First-principles data

compound & method & remark & Schottky barrier height for holes [eV] \\
\hline
tantalum trialuminide deposited on a-HfO$_{2}$ & r2SCAN with HSE06 band edges & a learned potential made the glass; doubtful & 4.298 \\
largely disordered Ba$_{3}$Ni deposited on a-HfO$_{2}$, interfacial oxygen 4.5 nm⁻² & r2SCAN with HSE06 band edges & a learned potential made the glass; doubtful & 4.659 \\